| crystal | space group | theory | photon energy hν at the 1 per micron onset of direct absorption [eV] | computed blueshift of the absorption onset from the bandgap [eV] | photon energy hν at the 10 per micron onset of direct absorption [eV] | α_dir(589 nm) [per μm] | η_max of an ideal 0.5 μm thick solar cell (direct transitions only) [%] |
|---|---|---|---|---|---|---|---|
| C11H12O6 | P-1 | r2SCAN+rVV10 shifted to the HSE06 gap | 4.08 | 0.05 | 4.10 | 0.00 | 0.0 |